DFT results

* Ag3Sn (space group Pmmn), D0a structure, axes b < c < a, in tension along [001], other stresses relaxed: r²SCAN distance between the Ag-Ag neighbours that the load stretches most (at 12.5% tensile strain) 3.478 Å, distance between the Ag-Ag neighbours that the load stretches most (at 13.8% tensile strain) 3.529 Å, distance between the Ag-Ag neighbours that the load stretches most (at 15% tensile strain) 3.579 Å